Computed values

| Compound | Space group | Case | Method | Remark | Result |
|---|---|---|---|---|---|
| cubic C | Fd-3m, No. 227 | Ge dopant on the C lattice site at the Shockley partial with 90° between its line and Burgers vector, Burgers vector 1/6⟨112⟩, line along ⟨110⟩, glide plane (111), core structure: glide set, with the double-period reconstruction, one defect per 10.1 Å of line | r2SCAN meta-GGA | - | distance between germanium and its closest atom in the bulk, charge 0 1.77 Å; Löwdin partial charge of Ge in the bulk for the 0 charge state 1.05 e; relaxation volume in the bulk, charge state 0 11.0 Å3 |
| an extra Ge atom in amorphous SiO2 with one OH group to six Si | - | charge +2, mean over cells' lowest sites | r2SCAN meta-GGA | this method missed its lab check; the glass is a bond-switching model | separation of the germanium atom from its closest neighbor 1.84 Å |